DFT results

At the DFT-r2SCAN level, the O_C–S_C complex in 4H-SiC (4H polytype, charge +2, on the C site with 4 Si at 1.89 Å, atom: Si with 2 C at 1.87 to 1.88 Å, 1 O at 1.95 Å, 1 Si at 2.41 Å and 1 S at 2.46 Å, 2.0 Å from the defect) shows a ground-state q_Bader(Si) of 1.97 e and a Bader charge difference Δq of Si (defective minus pristine crystal) of -0.76 e.

At the r2SCAN on r2SCAN+rVV10 geometries level, a surface Si atom (bonded to 4 Ni and Si, and to O of the adsorbate; level with the adsorbate-free surface's top heavy atom) beside intact adsorbed tBuOH on clean NiSi(010) surface (indexed in Pnma with b as the shortest axis) (surface coverage 0.89 nm⁻²) (remark: the thin slab distorts; the surface is metastable, as it has a lower form) shows a Bader atomic charge q(Si) in the electronic ground state of 0.79 e and a final-state partial charge on Si from Bader analysis, including the charge of the core hole of 0.10 e.

At the r2SCAN on r2SCAN+rVV10 geometries level, a Si atom (bonded to 3 H and N, and to 2 Mo of the surface) of intact adsorbed SiH3(NEt2) on bare Mo(110) (coverage 0.89 per nm²) (remark: at best metastable, as a reacted form is lower) shows a Bader atomic charge q(Si) in the electronic ground state of 1.83 e, a final-state partial charge on Si from Bader analysis, including the charge of the core hole of 0.92 e and a number of electrons gained by the adsorbate on core-hole formation from Bader analysis, which overestimates the charge transfer of 0.96.

According to r2SCAN on r2SCAN+rVV10 geometries, a surface Si atom (bonded to H and 2 O, and to O of the adsorbate; 0.4 Å above the adsorbate-free surface's top heavy atom) beside adsorbed atomic O on low (α) cristobalite SiO2(101) with 4.9 Si-H per nm² (surface coverage 0.61 nm⁻²) (remark: at best metastable, as a reacted form is lower; a bond of the surface opens) has a Bader atomic charge q(Si) in the electronic ground state of 3.10 e and a final-state partial charge on Si from Bader analysis, including the charge of the core hole of 3.04 e.

At the r2SCAN on r2SCAN+rVV10 geometries level, a Si atom (in SiH; bonded to H, and to 4 W of the surface) of the adsorbed product of the step SiH3* → SiH2* + H* (earlier: SiH4 dissociates at its bond to H) on W(110) (clean surface) (surface coverage 0.88 nm⁻²) (remark: the product may have lower forms) shows a Bader atomic charge q(Si) in the electronic ground state of 0.73 e, a final-state partial charge on Si from Bader analysis, including the charge of the core hole of -0.13 e and a number of electrons gained by the adsorbate on core-hole formation from Bader analysis, which overestimates the charge transfer of 1.52.

At the DFT-r2SCAN level, B on Si's site next to Si on Hf's site in HfSiO4 [I41/amd] (charge -1, atom: Si with 5 O at 1.70 to 1.91 Å, part of the defect) shows a ground-state q_Bader(Si) of 3.19 e and a Bader charge difference Δq of Si (defective minus pristine crystal) of 0.00 e.

At the r2SCAN on r2SCAN+rVV10 geometries level, a Si atom (in a molecule with no bond to the surface; bonded to 3 O and C) of intact adsorbed (3-aminopropyl)triethoxysilane on hydroxylated α-Al2O3(0001), with 15.3 bridging OH per nm² (coverage 0.73 per nm²) shows a Bader atomic charge q(Si) in the electronic ground state of 3.09 e, a final-state partial charge on Si from Bader analysis, including the charge of the core hole of 2.92 e and a number of electrons gained by the adsorbate on core-hole formation from Bader analysis, which overestimates the charge transfer of 0.07.

At the r2SCAN on r2SCAN+rVV10 geometries level, a surface Si atom (bonded to H and 2 Si, and to Cl of the adsorbate; 0.1 Å above the adsorbate-free surface's top heavy atom) beside adsorbed atomic Cl on silicon (100) surface in the 2×1 reconstruction with one hydrogen atom bonded to each dimer atom (surface coverage 0.85 nm⁻²) (remark: a bond of the surface opens) shows a Bader atomic charge q(Si) in the electronic ground state of 1.19 e and a final-state partial charge on Si from Bader analysis, including the charge of the core hole of 0.16 e.

According to DFT-r2SCAN, the B_Si–Ti_Si complex in β-Si3N4 (q = -1) has a Bader charge of one Si atom 3.1 Å from the defect center of 3.08 e, a Bader charge of one Si atom 3.2 Å from the defect center of 3.08 e, an average partial charge from Bader analysis of 2 silicon atoms 3.4 Å away from the defect center of 3.09 e, a Bader charge of one N atom 3.6 Å from the defect center of -2.32 e and an average partial charge from Bader analysis of 2 silicon atoms 4.2 Å away from the defect center of 3.08 e.

At the r2SCAN on r2SCAN+rVV10 geometries level, a Si atom (bonded to H and 2 Cl, and to 3 Ru of the surface) of intact adsorbed SiCl2 on Ru(0001) with 1 ML of H in fcc sites (surface coverage 0.99 nm⁻²) (remark: a bond of the surface opens) shows a Bader atomic charge q(Si) in the electronic ground state of 2.04 e, a final-state partial charge on Si from Bader analysis, including the charge of the core hole of 1.12 e and a number of electrons gained by the adsorbate on core-hole formation from Bader analysis, which overestimates the charge transfer of 1.18.

At the r2SCAN on r2SCAN+rVV10 geometries level, a Si atom (in H3NSi3; bonded to H and N, and to 3 Pt of the surface; one of 3 alike) of reacted trisilylamine (split into H3NSi3 (on Pt) and 6 × H (on Pt)) on bare Pt(111) (coverage 0.94 per nm²) (remark: other products may be lower) shows a Bader atomic charge q(Si) in the electronic ground state of 2.40 e, a final-state partial charge on Si from Bader analysis, including the charge of the core hole of 1.28 e and a number of electrons gained by the adsorbate on core-hole formation from Bader analysis, which overestimates the charge transfer of 1.74.

According to r2SCAN on r2SCAN+rVV10 geometries, a Si atom (bonded to H and 3 Cl, and to O of the surface) of intact adsorbed SiHCl3 on hydroxylated wurtzite ZnO(0001) (5.6 bridging OH/nm²) (surface coverage 0.92 nm⁻²) (remark: the slab has an unscreened polarization field; at best metastable, as a reacted form is lower; a bond of the surface opens) has a Bader atomic charge q(Si) in the electronic ground state of 2.85 e, a final-state partial charge on Si from Bader analysis, including the charge of the core hole of 2.20 e and a number of electrons gained by the adsorbate on core-hole formation from Bader analysis, which overestimates the charge transfer of 0.31.